Task: estimate the r2SCAN meta-GGA result for BaNiPtGe2 (space group I-4m2).
Answer: average Ba Bader charge 1.33 e, average Ni Bader charge -0.13 e, average Pt Bader charge -1.00 e and average Ge Bader charge -0.10 e

Task: estimate the r²SCAN+U result for Tl₂Cu₂NiF₆ (space group #12).
Answer: E above hull 120 meV/atom, volumetric mass density 7.17 g/cc and formation energy with SOC -1.711 eV/atom

Q: What does r2SCAN meta-GGA give for ZrPtAg (space group #107)?
A: The abs. cross section per particle volume (small sphere in water, 400–700 nm) is 13 μm²/μm³ and the abs. cross section per particle volume (small sphere in water, 700–1350 nm) is 4.3 μm²/μm³.

Q: What does r²SCAN+rVV10 give for C₁₇H₁₂Cl₂N₂O₂Pb (space group #2)?
A: The stiffness matrix element C45 is 2.3 GPa, the stiffness matrix element C46 is 2.0 GPa and the stiffness matrix element C56 is 0.0 GPa.

Task: estimate the HSE06 hybrid DFT result for ZnInAlTe₃Se (space group #1).
Answer: calculated smallest valence-to-conduction band separation at the same k-point 2.09 eV, calculated Eg (with SOC) 1.82 eV and calculated Eg^dir (with SOC) 1.85 eV

Task: estimate the r²SCAN+rVV10 result for La4GeBiSe2 (space group P2/m).
Answer: normalized first moment of the occupied Se 4p projected density of states about EF -4.06 eV

Q: What does r2SCAN meta-GGA give for Sr₂FeCuSn₄ (space group #38)?
A: The modulus of elasticity in shear is 28.7 GPa, the Young's modulus of elasticity is 73.0 GPa, the Poisson's coefficient ν is 0.27, the volumetric mass density is 6.18 g/cc, the bulk modulus is 51.6 GPa and the A^U is 0.31.

Q: What does r²SCAN+rVV10 give for MgSnI₄ (space group #12)?
A: The electron mass parallel to the c-axis is 0.28 m_e, the me* along b is 0.35 m_e and the conduction-band effective mass along the bc-plane normal is 19 m_e.

Task: estimate the r2SCAN meta-GGA result for Mg₂Pd₆BAs (space group #2).
Answer: R(450 nm) 49 %, R(550 nm) 56 %, R(633 nm) 56 % and R(650 nm) 56 %

Q: What does r2SCAN meta-GGA give for Fe₃Ni (space group #223)?
A: The abs. cross section per particle volume (small sphere in water, 400–700 nm) is 13 μm²/μm³ and the abs. cross section per particle volume (small sphere in water, 700–1350 nm) is 4.5 μm²/μm³.

Q: What does r²SCAN+rVV10 give for Y₆FeSb₂ (space group #189)?
A: The ⟨V_Bader⟩(Y) is 20.3 Å^3, the ⟨V_Bader⟩(Fe) is 38.3 Å^3 and the ⟨V_Bader⟩(Sb) is 42.3 Å^3.

Q: What does r2SCAN meta-GGA give for the 119Sn Mössbauer spectrum of Ca₂MgSnN (space group #123)?
A: The chemical isomer shift of tin relative to SnO₂ or CaSnO₃ is 2.01 mm/s, the electric quadrupole splitting at the tin nucleus is -1.55 mm/s, the EFG Vzz (Sn) is 18.7 ×10²¹ V/m² and the EFG asymmetry parameter η at the Sn site is 0.00.

Q: What does r2SCAN meta-GGA give for Mg₃CuAu₁₂ (space group #123)?
A: The interband contribution to ε2 at 3 eV is 9.6 and the interband contribution to ε2 at 5 eV is 4.4.

Q: What does r²SCAN+rVV10 give for Rb₃BP₂ (space group #15)?
A: The effective mass of electrons is 0.63 m_e.

Q: What does HSE06 hybrid DFT give for K₂NaRuF₆ (space group #14)?
A: The calculated smallest valence-to-conduction band separation at the same k-point is 2.72 eV.

Q: What does HSE06 hybrid DFT give for Tl₄AcNp₃O₁₂ (space group #229)?
A: The calculated bandgap is 2.76 eV.

Task: estimate the r2SCAN meta-GGA result for GaAlTeO6 (space group P42nm).
Answer: unsigned quadrupole coupling constant (QCC) of Al 2.45 MHz, maximum aluminum nuclear quadrupole resonance (NQR) frequency 0.736 MHz, EFG Vzz (Te) 4.04 ×10²¹ V/m² and EFG asymmetry parameter η at the Te site 0.86

Task: estimate the r2SCAN meta-GGA result for LaZr4N6 (space group Cmcm).
Answer: luminous transmittance T_lum for a 10 nm thin film 81 %, spectral width of the indefinite-permittivity range 0.31 eV and mean interband ε″ (800–2500 nm) 8.9

Q: What does r2SCAN meta-GGA give for Ti₂Mn₄Al₃C₃ (space group #15)?
A: The bulk resistivity times mean free path along the axis where the product is largest is 64.2 ×10⁻¹⁶ Ω m².

Task: estimate the r²SCAN+rVV10 result for C₁₃H₁₄N₄O₄ (space group #2).
Answer: C 2p orbital occupancy per atom 2.6, occupied C 2p band centre relative to the VBM -5.25 eV, H 1s orbital occupancy per atom 0.6, occupied H 1s band centre relative to the VBM -5.94 eV, O 2p orbital occupancy per atom 4.5 and occupied O 2p band centre relative to the VBM -4.09 eV

Task: estimate the r2SCAN meta-GGA result for Ba₃Mg₂Au₄In₂ (space group #164).
Answer: bulk resistivity times mean free path along the axis where the product is largest 29.1 ×10⁻¹⁶ Ω m²

Q: What does r²SCAN+rVV10 give for Sr₄SCl₆ (space group #137)?
A: The EFG Vzz (Sr) is -6.09 ×10²¹ V/m², the EFG asymmetry parameter η at the Sr site is 0.00, the unsigned quadrupole coupling constant (QCC) of Sr is 44.9 MHz, the maximum strontium nuclear quadrupole resonance (NQR) frequency is 7.49 MHz, the EFG Vzz (S) is 1.27 ×10²¹ V/m² and the EFG asymmetry parameter η at the S site is 0.00.

Task: estimate the r2SCAN meta-GGA result for Mg14InAl (space group P4/mmm).
Answer: real part of the dielectric constant at a wavelength of 633 nm -32 and imaginary part of the dielectric function at 633 nm 12

Task: estimate the r²SCAN+rVV10 result for CsAg₂SbCl₆ (space group #146).
Answer: unsigned quadrupole coupling constant (QCC) of Sb 76.1 MHz and maximum antimony nuclear quadrupole resonance (NQR) frequency 22.8 MHz